DFT results

Task: estimate the r²SCAN result for V substituting for Sb in SnSb2Te4 (space group R-3m) (1 in 8) (remark: doubtful: the moment doesn't fit the electron count, so bands are partly filled on this k-mesh).
Answer: cell spin magnetic moment 2.104 μB and highest spin moment of any atom 2.541 μB

Q: What does HSE06 give for monoclinic Ba$_{2}$Zn$_{2}$Se$_{3}$S (space group Pm)?
A: The enthalpy of mixing ΔH$_{mix}$ from the P42/m end members BaZnSe$_{2}$ and BaZnS$_{2}$ is 0.652 meV per atom.

Q: What does LDA give for the tetragonal Ti$_{3}$MoRh$_{2}$ (110) surface (space group P4/mmm) (6.6-Å-thick slab) (remark: doubtful: it includes the strain energy of another functional's geometry)?
A: The surface energy γ is 2.63 J/m².

Task: estimate the HSE06 result for the (001) surface of Hf2TaNbGe2 (space group Immm) (22.0 Å film) (remark: doubtful: it includes the strain energy of another functional's geometry).
Answer: surface energy γ 1.97 J/m²